r2SCAN+rVV10 run on a-As8Ge14Te78 (remark: a learned potential made the glass; this method failed its lab check; its conductivities tend to be low) finished: Allen-Feldman thermal conductivity (600 K) = 0.127 W/(m K)
r2SCAN+rVV10 run on a-C0.54Si0.46 (2.598 g/cm3) (remark: a learned potential made the glass; the glass is under strong stress; this method failed its lab check; its conductivities tend to be low) finished: Allen-Feldman thermal conductivity (600 K) = 1.53 W/(m K)
r2SCAN+rVV10 run on amorphous Si68Ca32 oxide (remark: a learned potential made the glass; this method failed its lab check; its conductivities tend to be low) finished: Allen-Feldman thermal conductivity (600 K) = 0.973 W/(m K)
r2SCAN+rVV10 run on a-Si0.93Zr0.07OxNy (N/(N+O) = 0.2) (remark: a learned potential made the glass; the cells have voids; this method failed its lab check; its conductivities tend to be low) finished: Allen-Feldman thermal conductivity (100 K) = 0.407 W/(m K), Allen-Feldman thermal conductivity (150 K) = 0.592 W/(m K), Allen-Feldman thermal conductivity (200 K) = 0.726 W/(m K), Allen-Feldman thermal conductivity (250 K) = 0.824 W/(m K), Allen-Feldman thermal conductivity (400 K) = 1.00 W/(m K), Allen-Feldman thermal conductivity (500 K) = 1.07 W/(m K)
r2SCAN+rVV10 run on a-Hf0.6Ta0.29Al0.11O2.09 (remark: a learned potential made the glass; this method failed its lab check; its conductivities tend to be low) finished: Allen-Feldman thermal conductivity (600 K) = 0.933 W/(m K)
r2SCAN+rVV10 run on a-As22S29Te49 (remark: a learned potential made the glass; this method failed its lab check; its conductivities tend to be low) finished: Allen-Feldman thermal conductivity (600 K) = 0.142 W/(m K)
r2SCAN+rVV10 run on a-Ta0.39Nb0.31Hf0.18Ge0.12O2.35 (remark: a learned potential made the glass; this method failed its lab check; its conductivities tend to be low) finished: Allen-Feldman thermal conductivity (100 K) = 0.341 W/(m K), Allen-Feldman thermal conductivity (150 K) = 0.457 W/(m K), Allen-Feldman thermal conductivity (200 K) = 0.541 W/(m K), Allen-Feldman thermal conductivity (250 K) = 0.603 W/(m K), Allen-Feldman thermal conductivity (400 K) = 0.711 W/(m K), Allen-Feldman thermal conductivity (500 K) = 0.747 W/(m K)
r2SCAN+rVV10 run on amorphous C43H32Si15B10 at 2.327 g/cm³ (remark: a learned potential made the glass; this method failed its lab check; its conductivities tend to be low) finished: Allen-Feldman thermal conductivity (100 K) = 0.383 W/(m K), Allen-Feldman thermal conductivity (150 K) = 0.607 W/(m K), Allen-Feldman thermal conductivity (200 K) = 0.778 W/(m K), Allen-Feldman thermal conductivity (250 K) = 0.908 W/(m K), Allen-Feldman thermal conductivity (400 K) = 1.14 W/(m K), Allen-Feldman thermal conductivity (500 K) = 1.22 W/(m K)
r2SCAN+rVV10 run on a-Sn0.52Ge0.3In0.18O1.91 (remark: a learned potential made the glass; this method failed its lab check; its conductivities tend to be low) finished: Allen-Feldman thermal conductivity (100 K) = 0.417 W/(m K), Allen-Feldman thermal conductivity (150 K) = 0.554 W/(m K), Allen-Feldman thermal conductivity (200 K) = 0.647 W/(m K), Allen-Feldman thermal conductivity (250 K) = 0.713 W/(m K), Allen-Feldman thermal conductivity (400 K) = 0.818 W/(m K), Allen-Feldman thermal conductivity (500 K) = 0.850 W/(m K)
r2SCAN+rVV10 run on a-Ti0.73Bi0.27O1.865 (remark: a learned potential made the glass; this method failed its lab check; its conductivities tend to be low) finished: Allen-Feldman thermal conductivity (600 K) = 1.08 W/(m K)
r2SCAN+rVV10 run on a-Ge7Sb25Se68 (remark: a learned potential made the glass; this method failed its lab check; its conductivities tend to be low) finished: Allen-Feldman thermal conductivity (600 K) = 0.150 W/(m K)
r2SCAN+rVV10 run on a-Hf0.54Zr0.46OxNy (N/(N+O) = 0.5) (remark: a learned potential made the glass; this method failed its lab check; its conductivities tend to be low) finished: Allen-Feldman thermal conductivity (600 K) = 1.03 W/(m K)
r2SCAN+rVV10 run on amorphous Ge21Sn15Se64 (remark: a learned potential made the glass; this method failed its lab check; its conductivities tend to be low) finished: Allen-Feldman thermal conductivity (100 K) = 0.138 W/(m K), Allen-Feldman thermal conductivity (150 K) = 0.147 W/(m K), Allen-Feldman thermal conductivity (200 K) = 0.151 W/(m K), Allen-Feldman thermal conductivity (250 K) = 0.153 W/(m K), Allen-Feldman thermal conductivity (400 K) = 0.156 W/(m K), Allen-Feldman thermal conductivity (500 K) = 0.156 W/(m K)
r2SCAN+rVV10 run on a-Si0.62Mg0.17Y0.11Al0.1OxNy (N/(N+O) = 0.56) (remark: a learned potential made the glass; this method failed its lab check; its conductivities tend to be low) finished: Allen-Feldman thermal conductivity (100 K) = 0.450 W/(m K), Allen-Feldman thermal conductivity (150 K) = 0.687 W/(m K), Allen-Feldman thermal conductivity (200 K) = 0.863 W/(m K), Allen-Feldman thermal conductivity (250 K) = 0.992 W/(m K), Allen-Feldman thermal conductivity (400 K) = 1.21 W/(m K), Allen-Feldman thermal conductivity (500 K) = 1.29 W/(m K)
r2SCAN+rVV10 run on a-In0.4Sn0.29Ge0.19Zn0.12O1.68 (remark: a learned potential made the glass; this method failed its lab check; its conductivities tend to be low) finished: Allen-Feldman thermal conductivity (100 K) = 0.418 W/(m K), Allen-Feldman thermal conductivity (150 K) = 0.547 W/(m K), Allen-Feldman thermal conductivity (200 K) = 0.634 W/(m K), Allen-Feldman thermal conductivity (250 K) = 0.694 W/(m K), Allen-Feldman thermal conductivity (400 K) = 0.788 W/(m K), Allen-Feldman thermal conductivity (500 K) = 0.816 W/(m K)
r2SCAN+rVV10 run on a-Zn0.69W0.17Ga0.14O1.41 (remark: a learned potential made the glass; this method failed its lab check; its conductivities tend to be low) finished: Allen-Feldman thermal conductivity (600 K) = 0.716 W/(m K)
r2SCAN+rVV10 run on amorphous La89Al11 oxide (remark: a learned potential made the glass; this method failed its lab check; its conductivities tend to be low) finished: Allen-Feldman thermal conductivity (100 K) = 0.437 W/(m K), Allen-Feldman thermal conductivity (150 K) = 0.562 W/(m K), Allen-Feldman thermal conductivity (200 K) = 0.638 W/(m K), Allen-Feldman thermal conductivity (250 K) = 0.686 W/(m K), Allen-Feldman thermal conductivity (400 K) = 0.753 W/(m K), Allen-Feldman thermal conductivity (500 K) = 0.772 W/(m K)
r2SCAN+rVV10 run on a-Si–C–H (52 at.% Si, 23 at.% C and 25 at.% H, 2.187 g/cm3) (remark: a learned potential made the glass; this method failed its lab check; its conductivities tend to be low) finished: Allen-Feldman thermal conductivity (100 K) = 0.325 W/(m K), Allen-Feldman thermal conductivity (150 K) = 0.462 W/(m K), Allen-Feldman thermal conductivity (200 K) = 0.555 W/(m K), Allen-Feldman thermal conductivity (250 K) = 0.617 W/(m K), Allen-Feldman thermal conductivity (400 K) = 0.714 W/(m K), Allen-Feldman thermal conductivity (500 K) = 0.744 W/(m K)
r2SCAN+rVV10 run on a-As40Se18Te42 (remark: a learned potential made the glass; this method failed its lab check; its conductivities tend to be low) finished: Allen-Feldman thermal conductivity (600 K) = 0.125 W/(m K)
r2SCAN+rVV10 run on a-Al0.65Si0.35OxNy (N/(N+O) = 0.2) (remark: a learned potential made the glass; this method failed its lab check; its conductivities tend to be low) finished: Allen-Feldman thermal conductivity (600 K) = 1.62 W/(m K)
r2SCAN+rVV10 run on a-Ge34Sb19Te47 (remark: a learned potential made the glass; this method failed its lab check; its conductivities tend to be low) finished: Allen-Feldman thermal conductivity (100 K) = 0.149 W/(m K), Allen-Feldman thermal conductivity (150 K) = 0.155 W/(m K), Allen-Feldman thermal conductivity (200 K) = 0.157 W/(m K), Allen-Feldman thermal conductivity (250 K) = 0.158 W/(m K), Allen-Feldman thermal conductivity (400 K) = 0.160 W/(m K), Allen-Feldman thermal conductivity (500 K) = 0.160 W/(m K)
r2SCAN+rVV10 run on a-Si0.58C0.42 (2.481 g/cm3) (remark: a learned potential made the glass; this method failed its lab check; its conductivities tend to be low) finished: Allen-Feldman thermal conductivity (600 K) = 1.15 W/(m K)
r2SCAN+rVV10 run on a-Hf0.61Ba0.39O1.61 (remark: a learned potential made the glass; this method failed its lab check; its conductivities tend to be low) finished: Allen-Feldman thermal conductivity (600 K) = 0.650 W/(m K)
r2SCAN+rVV10 run on amorphous Zn55Al26In13Si6 oxide (remark: a learned potential made the glass; this method failed its lab check; its conductivities tend to be low) finished: Allen-Feldman thermal conductivity (600 K) = 0.842 W/(m K)